Simulation summary

According to r2SCAN+rVV10, P63/mmc Co(0001) on R3m MoS2(0001) (remark: this method failed a lab check: work of separation) has a work of separation of 1.17 J/m².
According to r2SCAN+rVV10, I41/amd TiO2(112) on R-3m CdCN2(01-12) has a work of separation of 0.632 J/m², a shortest distance across of 2.03 Å and an interface dipole of 1.15 eV.
According to r2SCAN+rVV10 with HSE06 band edges, AlSb(110) (F-43m) covered by WN(0001) (P-6m2) (remark: this method failed a lab check: a barrier's change between two metals on one substrate) has an electron barrier of 0.582 eV and a hole barrier of 0.972 eV.
According to r2SCAN+rVV10, BN(0001) (P63/mmc) with a CaS(100) (Fm-3m) overlayer has a work of separation of 0.322 J/m², a shortest distance across of 3.44 Å and an interface dipole of 0.337 eV.
According to r2SCAN+rVV10 with HSE06 band edges, Pm-3m HoHg(110) on P21/m ZrSe3(001) (remark: this method failed a lab check: a barrier's change between two metals on one substrate; 4f levels left out) has an electron barrier of -0.0299 eV and a hole barrier of 0.977 eV.
At the r2SCAN+rVV10 level, Tl2O(0001) (R-3m) with a TiSi2(010) (Cmcm) overlayer (remark: this method failed a lab check: work of separation) shows a work of separation of 1.15 J/m².
According to HSE06+SOC, Si/Ge0.875Sn0.125 on Si0.59Ge0.41(001) has an electron barrier from the first layer into the second of 0.504 eV, a hole barrier from the first layer into the second of -1.13 eV, a theoretical first layer's gap of 0.854 eV and a theoretical second layer's gap of 0.230 eV.
According to r2SCAN+rVV10 with HSE06 band edges, Zn2PN3(100) (Cmc21) deposited on InGaZnO4(11-20) (R3m) has a valence offset (film less substrate) of 1.36 eV and a conduction offset (film less substrate) of 2.58 eV.
At the r2SCAN+rVV10 with HSE06 band edges level, CuBr(100) (F-43m) deposited on Cu2ZnSnS4(100) (I-4) shows a valence offset (film less substrate) of 0.151 eV and a conduction offset (film less substrate) of 1.01 eV.
At the r²SCAN level, Zr6Re6AlSi5 (space group P-62c) shows a volume of 16.2 Å³ per atom.
At the r2SCAN+rVV10 with HSE06 band edges level, CaO(100) (Fm-3m) deposited on B(11-20) (R-3m) shows a valence offset (film less substrate) of -3.72 eV and a conduction offset (film less substrate) of -0.465 eV.
At the r2SCAN+rVV10 with HSE06 band edges level, Pm-3m BaZrO3(100) on Fd-3m ZnCr2O4(100) shows a valence offset (film less substrate) of 0.856 eV and a conduction offset (film less substrate) of 1.28 eV.
At the r2SCAN+rVV10 with HSE06 band edges level, CdF2(110) (Fm-3m) covered by IrO2(100) (P42/mnm) (remark: this method failed a lab check: a barrier's change between two metals on one substrate) shows an electron barrier of 0.311 eV and a hole barrier of 4.91 eV.
According to r2SCAN+rVV10, RbCl(110) (Fm-3m) with a Ru7B3(11-20) (P63mc) overlayer has a shortest distance across of 2.46 Å and an interface dipole of 2.24 eV.
According to r2SCAN+rVV10, Be(0001) (P63/mmc) with a Mg(0001) (P63/mmc) overlayer has a work of separation of 2.02 J/m², a shortest distance across of 2.44 Å and a contact potential of -1.60 eV.
At the r2SCAN+rVV10 level, MgTiO3(10-14) (R-3) with an AlN(10-10) (P63mc) overlayer, lattice match 2 shows a work of separation of 1.83 J/m², a shortest distance across of 1.76 Å and an interface dipole of 0.182 eV.
According to r2SCAN+rVV10 with HSE06 band edges, Li2S(110) (Fm-3m) deposited on CuBr(110) (F-43m) has a valence offset (film less substrate) of -1.14 eV and a conduction offset (film less substrate) of 0.999 eV.
At the r2SCAN with HSE06 band edges level, the TaSi2/BP(001) interface (remark: this method failed a lab check: a barrier's change between two contacts on one III–V crystal; this method failed a lab check: a barrier's change between two nitrides or other such compounds on Si or Ge) shows an electron barrier of 1.15 eV and a hole barrier of 0.794 eV.
At the r2SCAN+rVV10 level, CaSnO3(010) (Pnma) with a SrSnO3(010) (Pnma) overlayer shows a work of separation of 3.08 J/m², a shortest distance across of 2.06 Å and an interface dipole of 1.26 eV.
According to PBEsol, Zr2CuAl8 (space group P4/mmm) has a shear modulus of 55 GPa and a Young's modulus of 141 GPa.
According to r2SCAN+rVV10, NaSc26Bi13 (space group I4/mmm) (remark: with spin-orbit coupling) has an energy above competing phases of 41 meV/atom.
According to HSE06 with r2SCAN's spin-orbit shift, ZrS2 on PtS2 has a theoretical lower sheet's gap of 2.62 eV and a theoretical upper sheet's gap of 1.98 eV.
According to r2SCAN+rVV10, 6H SiC(10-10) with a NaBr(100) (Fm-3m) overlayer has a shortest distance across of 2.35 Å and an interface dipole of -0.999 eV.
At the r2SCAN+rVV10 level, Sr5Cd3Sb3F7 (space group P4/nmm) shows an energy above competing phases of 35 meV/atom.
According to r²SCAN, BeZn2P2 (space group P42/nmc) has a formation energy of -0.21 eV per atom.
At the r2SCAN+rVV10 with HSE06 band edges level, AlN(10-10) (P63mc) covered by AlB2(0001) (P6/mmm) (remark: this method failed a lab check: a barrier's change between two metals on one substrate) shows an electron barrier of 2.40 eV and a hole barrier of 3.24 eV.
According to r2SCAN+rVV10 with HSE06 band edges, MoTe2(0001) (P63/mmc) deposited on BeS(111)B (F-43m) has a valence offset (film less substrate) of 0.826 eV and a conduction offset (film less substrate) of -2.04 eV.
According to r2SCAN+rVV10, RbGeI3(110) (Pm-3m) with a NaBr(110) (Fm-3m) overlayer, lattice match 2 has a work of separation of 0.210 J/m², a shortest distance across of 3.16 Å and an interface dipole of -0.0119 eV.
According to r2SCAN+rVV10, NdS2(100) (P21/c) with a BiOI(001) (P4/nmm) overlayer has a work of separation of 0.456 J/m², a shortest distance across of 3.55 Å and an interface dipole of -0.635 eV.
At the HSE06+SOC level, In0.3125Ga0.6875As/In0.5Al0.5As on In0.25Al0.75As(001) shows an electron barrier from the first layer into the second of 0.455 eV, a hole barrier from the first layer into the second of 0.232 eV, a theoretical first layer's gap of 0.801 eV and a theoretical second layer's gap of 1.49 eV.
According to r2SCAN+rVV10, Pm-3m KZnF3(100) on Pmna PdP2O6(210) has a work of separation of 0.789 J/m², a shortest distance across of 1.89 Å and an interface dipole of -1.84 eV.
At the r2SCAN+rVV10 with HSE06 band edges level, Sr2NBr(0001) (R-3m) deposited on ZrSiO4(100) (I41/amd) shows a valence offset (film less substrate) of 3.01 eV and a conduction offset (film less substrate) of -0.599 eV.